First-principles data

At the DFT-r2SCAN level, GaAlAs2:C (P-4m2, [C] = 3.4×10²⁰ cm⁻³, 3.12% of Ga sites) (ordered alloy, neutral dopants in a periodic supercell, undoped r2SCAN lattice parameters, without SOC) (remark: not checked against measurements; one dopant per cell can't show mixed charge states) shows a number of free carriers per dopant in the host's bands of 0.00.